First-principles data

tetragonal (P42/nmc) HfO₂ doped with 12.5 cation% Ce clustered on neighboring cation sites (stress-free, Hf28Ce4O64 cell) was studied in GGA-PBEsol (remark: not checked against measurements; the tetragonal cell is distorted, and is tetragonal only on average; the cell is held, and may deform if free), where its mean optical permittivity equals 5.51. tetragonal (P42/nmc) ZrO2 with Pr on 6.25% of the cation sites and compensating vacancies on 1.56% of the O sites (stress-free, one quasi-random Zr30Pr2O63 cell) was studied in r2SCAN+rVV10 (remark: not checked against measurements), where its mean optical permittivity equals 5.05. Within DFT-LDA, monoclinic (P21/c) ZrO2 with Al on 18.8% of the cation sites and compensating vacancies on 4.69% of the O sites (stress-free, one quasi-random Zr26Al6O61 cell) (remark: not checked against measurements) is found to have a mean optical permittivity of 4.93. tetragonal (P42/nmc) HfO2 with C on 6.25% of the cation sites (stress-free, one quasi-random Hf30C2O64 cell) was studied in DFT-LDA (remark: not checked against measurements; the tetragonal cell is distorted, and is tetragonal only on average; the cell is held, and may deform if free), where its mean optical permittivity equals 5.03. Within r2SCAN meta-GGA, (Ca, Nb)-codoped t-HfO₂ (P42/nmc) with dopants on 3.12% and 6.25% of cation sites, respectively (stress-free, one quasi-random Hf29Nb2CaO64 cell) (remark: not checked against measurements; the tetragonal cell is distorted, and is tetragonal only on average) is found to have a mean optical permittivity of 4.81. P21/c HfO₂ with 9.38% of the cations replaced by Si (stress-free, one quasi-random Hf29Si3O64 cell) was studied in HSE06 hybrid DFT (remark: not checked against measurements; the monoclinic phase is strongly distorted), where its mean optical permittivity equals 4.18. tetragonal (P42/nmc) ZrO2 with Be on 3.12% of the cation sites and compensating vacancies on 1.56% of the O sites (clamped to the polar phase's (111) plane at 0% biaxial strain, in its own lowest orientation, one quasi-random Zr31BeO63 cell) was studied in DFT-LDA (remark: not checked against measurements), where its mean optical permittivity equals 5.47. tetragonal (P42/nmc) HfO2 with uncompensated vacancies on 3.12% of the O sites (clamped to the polar phase's (111) plane at +2% biaxial strain, in its own lowest orientation, Hf32O62 cell) was studied in DFT-LDA (remark: not checked against measurements; the tetragonal cell is distorted, and is tetragonal only on average), where its mean optical permittivity equals 5.60. ZrO₂ in the tetragonal P42/nmc structure with Al replacing 6.25% of the cations, charge-balanced by vacancies on 1.56% of the O sites (clamped to the polar phase's (111) plane at -2% biaxial strain, in its own lowest orientation, one quasi-random Zr30Al2O63 cell) was studied in GGA-PBEsol (remark: not checked against measurements), where its mean optical permittivity equals 5.39. Within r2SCAN meta-GGA, ZrO₂ (Pca2₁) doped with Sn at 18.8% of the cation sublattice (stress-free, one quasi-random Zr26Sn6O64 cell) (remark: not checked against measurements) is found to have a mean optical permittivity of 4.89. Within GGA-PBEsol, tetragonal P42/nmc ZrO₂ with Ce substituting 12.5% of the cations (clamped to the polar phase's (111) plane at -2% biaxial strain, in its own lowest orientation, one quasi-random Zr28Ce4O64 cell) (remark: not checked against measurements) is found to have a mean optical permittivity of 5.89. tetragonal P42/nmc HfO₂ containing 6.25 Al atoms per 100 cation sites and 1.56 compensating vacancies per 100 O sites (dopants successively filling adjacent cation sheets normal to the polar phase's [010] direction) (stress-free, Hf30Al2O63 cell) was studied in r2SCAN meta-GGA (remark: not checked against measurements; the tetragonal cell is distorted, and is tetragonal only on average; the cell is held, and may deform if free), where its mean optical permittivity equals 4.61. ZrO₂ in the tetragonal P42/nmc structure with Sb replacing 18.8% of the cations, charge-balanced by vacancies on 4.69% of the O sites (stress-free, one quasi-random Zr26Sb6O61 cell) was studied in r2SCAN+rVV10 (remark: not checked against measurements; the tetragonal cell is distorted, and is tetragonal only on average), where its mean optical permittivity equals 5.30. tetragonal (P42/nmc) ZrO2 with La on 12.5% of the cation sites and compensating vacancies on 3.12% of the O sites, with the dopants filling adjacent cation planes in turn, normal to the polar phase's a axis (stress-free, Zr28La4O62 cell) was studied in r2SCAN meta-GGA (remark: not checked against measurements; the tetragonal cell is distorted, and is tetragonal only on average; the cell is held, and may deform if free), where its mean optical permittivity equals 4.94. Within GGA-PBEsol, ZrO₂ (Pca2₁) doped with Sn at 12.5% of the cation sublattice (stress-free, one quasi-random Zr28Sn4O64 cell) (remark: not checked against measurements) is found to have a mean optical permittivity of 5.47.